According to r²SCAN, 193Ir Mössbauer spectroscopy of Ca$_3$Ir$_2$Cu$_2$Si$_4$ in Immm has an Ir isomer shift δ (vs. Ir metal) of 0.02 mm/s.